DFT results

OH-terminated m-ZrO$_{2}$(-111) (4.5 bridging OH nm⁻²), N atom (bonded to N and C) of intact adsorbed benzotriazole, coverage 0.75 per nm² by r²SCAN ΔSCF on r²SCAN+rVV10 geometries (remark: its lab check passed, but had no case like this; at best metastable, as a reacted form is lower; a bond of the surface opens) -> N 1s core-level binding energy (CLBE, from the surface's pre-adsorption vacuum level, aligned to one measured peak) 404.42 eV
bare (10-10)-oriented β-Si$_{3}$N$_{4}$ surface, surface N atom (bonded to H and 2 Si; donating an H bond to N; level with the adsorbate-free surface's top heavy atom) beside reacted acetic acid (split into C2H3O2 (on Si) and H (on N)), coverage 0.76 per nm² by PBEsol ΔSCF on r²SCAN+rVV10 geometries (remark: its lab check passed, but had no case like this; other products may be lower) -> N 1s core-level binding energy (CLBE, from the surface's pre-adsorption vacuum level, aligned to one measured peak) 403.29 eV, nitrogen 1s core-electron binding energy shift (ΔCEBE) from the same level in the substrate -0.37 eV
bare AlN(10-10), N atom (in H3N2; bonded to H and N, and to Al of the surface) of the adsorbed product of the step N2H4 → NHNH2* + H* (N2H4 dissociates at a bond to H), coverage 1.08 per nm² by r²SCAN ΔSCF on r²SCAN+rVV10 geometries (remark: its lab check passed, but had no case like this; the product may have lower forms) -> N 1s core-level binding energy (CLBE, from the surface's pre-adsorption vacuum level, aligned to one measured peak) 403.57 eV, nitrogen 1s core-electron binding energy shift (ΔCEBE) from the same level in the substrate 2.46 eV, N 1s core-level shift excluding final-state screening, relative to the same line of the substrate 1.27 eV, core-hole screening contribution to the N 1s BE shift relative to the substrate signal 1.19 eV
amorphous SiO$_{2}$ with a surface fluorine density of 4.1 nm⁻², N atom (bonded to 3 C; one of 2 alike) of intact adsorbed 1,3-dimethylimidazol-2-ylidene, coverage 0.69 per nm² by PBEsol ΔSCF on r²SCAN+rVV10 geometries (remark: its lab check passed, but had no case like this; one small patch, and a learned potential made the glass; the surface is metastable, as it has a lower form) -> N 1s core-level binding energy (CLBE, from the surface's pre-adsorption vacuum level, aligned to one measured peak) 407.32 eV
bare TiN(100), surface N atom (bonded to 5 Ti, and to Ti of the adsorbate; 0.1 Å above the adsorbate-free surface's top heavy atom) beside the adsorbed product of the step TiCl4 → TiCl3* + Cl*, coverage 0.86 per nm² by r²SCAN ΔSCF on r²SCAN+rVV10 geometries (remark: its lab check passed, but had no case like this; not fully relaxed in its magnetic state; the product may have lower forms) -> N 1s core-level binding energy relative to E$_{F}$ (calibrated against one experimental peak) 397.39 eV, nitrogen 1s core-electron binding energy shift (ΔCEBE) from the same level in the substrate 0.17 eV, N 1s core-level shift excluding final-state screening, relative to the same line of the substrate 0.24 eV, core-hole screening contribution to the N 1s BE shift relative to the substrate signal -0.07 eV
bare monoclinic-phase HfO$_{2}$ (001) substrate, N atom (bonded to H and 2 Si; donating an H bond to O) of intact adsorbed SiMe3(NHSiMe3), coverage 0.95 per nm² by PBEsol ΔSCF on r²SCAN+rVV10 geometries (remark: its lab check passed, but had no case like this; the surface is metastable, as it has a lower form; at best metastable, as a reacted form is lower; a bond of the surface opens) -> N 1s core-level binding energy (CLBE, from the surface's pre-adsorption vacuum level, aligned to one measured peak) 402.91 eV
bare GaN (10-10) substrate, N atom (bonded to 2 C and Sn, and to Ga of the surface; one of 2 alike) of intact adsorbed Sn(NMe2)4, coverage 1.01 per nm² by HSE06 ΔSCF on r²SCAN+rVV10 geometries (remark: its lab check passed, but had no case like this) -> N 1s core-level binding energy (CLBE, from the surface's pre-adsorption vacuum level, aligned to one measured peak) 403.56 eV, nitrogen 1s core-electron binding energy shift (ΔCEBE) from the same level in the substrate 1.77 eV